| Compound | Space group | System | experiment | Method | Remark | Result |
|---|---|---|---|---|---|---|
| AgBC₄PN₃ | No. 160 | +2.4% uniaxial deformation along [112̄0], cell otherwise fixed | - | PBEsol+D3 | - | computed band gap 3.90 eV |
| VMnIrRh | Pmmm | +3% biaxial strain in the (001) plane | - | LDA | doubtful | magnetocrystalline anisotropy (positive for an easy axis) -0.149 meV/atom; magnetocrystalline anisotropy per volume (positive for an easy axis) -1.849 MJ/m³ |
| CoIr₂Zr | No. 123 | -2.4% (100) biaxial strain | - | WC | doubtful: the average over energy may be far from the value at the Fermi level itself, and can even change the other way | density of states within about 0.2 eV of the Fermi level 0.895 states/eV per atom |
| Ge2H12B2N2 | P21/c | at 2 GPa | - | MS-PBEl | - | mean electron effective mass 0.61 m_e |
| Sr₂TeSeV₄O₁₆ | No. 12 | uniaxial strain ∥ [100]: +1.5% | - | ωB97X | - | computed smallest direct gap 7.346 eV |
| NiPt₂Zr | No. 139 | - | - | PBEsol+DMFT | - | largest lasting moment of a d shell in the paramagnet 0.173 μB; largest instantaneous moment of a d shell 1.013 μB; mass enhancement of the quasiparticles 1.319 |
| MoNbSe₄ | No. 35 | - | - | vdW-DF-cx | - | density of states within about 0.2 eV of the Fermi level 0.618 states/eV per atom |
| hcp copper | - | +4.5% (0001) biaxial strain | unstrained Cu (Fm-3m): band gap 0 eV (a metal, no gap) | r²SCAN | - | computed band gap 0.00 eV |
| C₁₆H₁₄IN₃Se₂ | No. 1 | - | - | r2SCAN+rVV10 | - | formation energy 0.04 eV/atom |
| Ga₄Rh₂Sc | No. 166 | - | - | MACE-MPA-0 (machine-learned potential) | - | formation energy -0.68 eV/atom |
| Mg₄CaSr₅Ba₆ | No. 12 | -1% (010) biaxial strain | - | MACE-MPA-0 (machine-learned potential) | - | volume 47.6 Å³/atom |
| RhFeMnGe | No. 216 | - | - | PBEsol | - | formation energy -0.25 eV/atom |
| SnCuGeO₅ | No. 15 | - | - | LDA | - | largest spin moment on one atom 0.571 μB |
| LuNbO₄ (lutetium niobate) | No. 88 | using the LuBiO₄ cell parameters | - | r2SCAN+D3(BJ) | - | computed band gap 4.17 eV |
| LiAlO₂ (lithium aluminate) | No. 194 | at p = 12 GPa | - | PBEsol | - | mean electron effective mass 0.51 m_e |
| K₄Na₂SbBi | No. 187 | uniaxial strain ∥ [11̄00]: -1.2% | - | evGW0@r2SCAN | - | computed band gap 0.88 eV |